Simulation summary

| Compound | Space group | Case | Functional | Remark | Result |
|---|---|---|---|---|---|
| NbSiAs | P4/nmm | (100) surface, 8.7 Å film | PBEsol | - | electron work function 4.60 eV |
| PbSiGe6 | Amm2, no. 38 | - | PBE | - | V/N 25.6 A^3/atom |
| ordered Mg0.25Zn0.75S0.5Se0.5(11-20) slab | P3m1, no. 156 | t_film = 10.0 Å | PBE0@PBE | - | EA 3.08 eV |
| α-quartz GeO2(0001) slab | P3121, no. 152 | t_film = 5.6 Å | LDA | - | specific surface energy 1.98 J m-2 |
| α-Ga2O3 | R-3c | (0001) surface, 4.5 Å film | PBE | - | ionisation energy 6.15 eV |
| ordered Mg0.5Cd0.5In2O4 | F-43m, no. 216 | - | PBEsol | - | total (electronic + ionic) dielectric constant 10.1 |
| BiSnSbSe4 | - | isolated sheet | HSE06 | doubtful | ionisation energy 5.73 eV |
| Mo2WN3(11-20) slab | P-6m2, no. 187 | t_film = 5.7 Å | PBEsol | - | nearest-neighbor distance averaged over all atoms 2.071 angstrom; film thickness (nucleus to nucleus) 4.114 angstrom; smallest interatomic separation 2.038 angstrom |